Simulation summary

Crystal; Space group; System; Method; Remark; Result
In3Al4P3As4; R3m; at p = 4.5 GPa; PET-OMAD-S+D3(BJ) (machine-learned potential); -; cell volume per atom 22.0 Å³ per atom
In3NPAs; Cm; -; DFT-PBEsol; doubtful: the result may have an error that comes from the set-up or the analysis; mean distance between the In site and its first-shell neighbors 2.391 Å